Calculations on an SnS-type monolayer of SnGeSSe (Ge and Se above, Sn and S below) (uniform polarization reversal at fixed lattice) with r2SCAN+rVV10 (remark: not checked against measurements) yield a polarisation switching barrier of 253.68 meV per 4-atom cell.